First-principles data

At the r²SCAN+rVV10 level, Rb<sub>3</sub>YCl<sub>6</sub> (P2<sub>1</sub>/c, #14) shows a magnetization M of 0.00 Bohr magnetons per atom.

At the r²SCAN+U level, MnO (P6<sub>3</sub>/mmc, #194) shows a magnetization M of 0.00 Bohr magnetons per atom.

According to r²SCAN, Cs<sub>2</sub>AgH<sub>3</sub> (P2<sub>1</sub>/c, #14) has a magnetization M of 0.00 Bohr magnetons per atom.

According to PBE, Ag3GdCl6 (R-3) has a magnetization M of 0.70 Bohr magnetons per atom.

According to HSEsol, Ag<sub>2</sub>SnTe<sub>2</sub> (P-3m1, #164) has a magnetization M of 0.00 Bohr magnetons per atom.

According to r²SCAN, Gd<sub>2</sub>Pt<sub>2</sub>Pb (P4/mbm, #127) has a magnetization M of 0.00 Bohr magnetons per atom.

At the r²SCAN level, Ca<sub>3</sub>La<sub>2</sub>Bi<sub>4</sub> (P-3m1, #164) shows a magnetization M of 0.00 Bohr magnetons per atom.

According to r²SCAN, LiMgGaF6 (P-31c) has a magnetization M of 0.00 Bohr magnetons per atom.